{"compound": "bare TiN(100)", "system": "reaction Mo(NMe2)4 → C8H23MoN4* + H* (by C-H scission, on the surface's metal atoms; Mo(NMe2)4 = tetrakis(dimethylamido)molybdenum), 1.16 nm² cell", "method": "r²SCAN+rVV10", "remark": "not checked against measurements; other bonds change too", "reaction energy from the separated reactants to the adsorbed products [eV]": -3.65}
{"compound": "the reaction H2* + Cl* → HCl* + H* on Si-terminated hexagonal MoSi2(10-11)", "method": "rev-vdW-DF2", "remark": "not checked against measurements", "energy change of the surface reaction, each species adsorbed on its own [eV]": 0.69}